Crystal & Case & Functional & Remark & net growth per cycle (GPC) of Rh at 300 °C [atoms/nm²] & net growth per cycle (GPC) of Rh at 400 °C [atoms/nm²] \\
\hline
AB-type thermal ALD of Rh on Rh(211) (A = Rh(EtCp)(COD), B = O3) & doses: 10 Pa for 2 s then 100 Pa for 10 s, with 5 s purges, cod: 1,5-cyclooctadiene & a mean-field microkinetic model on optB88-vdW//rev-vdW-DF2 (worse than guessing on published processes) & this model missed its lab check; depends on steps whose barriers are unknown; every site acts as a step edge in the model; the precursor already loosens a ligand as it lands; the model has no sink for the precursor's carbon, so any that stays limits growth; crowding rests on a rough rule; saturation is unsure, as dense layers rebuild the surface; self-limited growth & 1.9 & 1.5 \\